Computed values

In2Ni3PdZr2 in P-4m2 by WC -> calculated VBM–CBM gap 0.00 eV